Calculated properties

When ScMnBa₂O₅ [Pbam] is calculated with r2SCAN+U, the density is 5.62 g cm⁻³ and the energy above the lowest-energy combination of other phases is 18 meV per atom.

We ran r2SCAN on CuZr₂Sc₂P₄ [P6̄m2] and found that its density is 4.83 g cm⁻³, its energy above the lowest-energy combination of other phases is 28 meV per atom, its cohesive energy of the solid is 5.51 eV atom⁻¹ and its DOS at the Fermi level is 0.32 per eV per atom.